[GGA-PBE] Li14Si5 (R-3m): atomic volume = 14 Å^3/atom
[r²SCAN] hexagonal Er2Al3C4 (P63/mmc) (remark: 4f moments left out; the magnetic order is undecided): maximum local magnetic moment = 0.36 μ_B, saturation magnetization = 0.00 T, abs((N_↑ − N_↓)/(N_↑ + N_↓)) at EF = 0.0 %, E(lowest non-FM order) − E(FM) = -1 meV per magnetic atom
[r²SCAN] tetragonal Rb2SbF5 (rubidium pentafluoroantimonate) (I4mm): atomic volume = 20 Å^3/atom
[GGA-PBE] K2PtCl6-type Rb2MoCl6: crystallographic density Dx = 2.95 g/cm^3, energy relative to competing phases = -64 meV atom⁻¹, cohesive energy = 3.30 eV per atom, density of states at the Fermi level = 0.95 per eV per atom
[r2SCAN+U] tetragonal LiCrTiO4 (lithium chromium titanate) (P4122): crystallographic density Dx = 3.94 g/cm^3, energy relative to competing phases = -10 meV atom⁻¹
[r²SCAN] rhombohedral Lu2(CN2)3 (lutetium carbodiimide) (R32): G = 29 GPa, Young's modulus of elasticity = 77 GPa
[r²SCAN] monoclinic BaSiB2O6 (P21/c): E_form = -2.9 eV per atom
[r²SCAN] MnCo2B3 (Cmcm): maximum local magnetic moment = 2.25 μ_B, saturation magnetization = 0.65 T, abs((N_↑ − N_↓)/(N_↑ + N_↓)) at EF = 7 %, E(lowest non-FM order) − E(FM) = 39 meV per magnetic atom
[GGA-PBE] orthorhombic MgGa4 (Immm): E_form = 0.0 eV per atom
[r²SCAN] monoclinic La2CuZrO6 (P21/c): calculated band gap = 0.8 eV
[r2SCAN+U] Rb3Fe4Cl12 (R-3): atomic volume = 26 Å^3/atom
[r²SCAN] zircon lutetium orthovanadate: crystallographic density Dx = 6.26 g/cm^3, energy relative to competing phases = -206 meV atom⁻¹, cohesive energy = 6.61 eV per atom; vs measured: density 6.23 g/cm³ (zircon type)